We ran DFT (PBEsol) on the band of the Hf-Cl stretch of Cl bonded to Hf (2 modes per cell) at the reacting site after the step O-H* + HfCl4 → O-HfCl3* + HCl on Si(100)-(2×1), with one OH and one H on each dimer, and every OH on the same side of the row (1.2 nm² cell) (remark: the product may have lower forms) and found that its mean internuclear distance r of the bonds taking part in the stretch is 2.345 angstrom.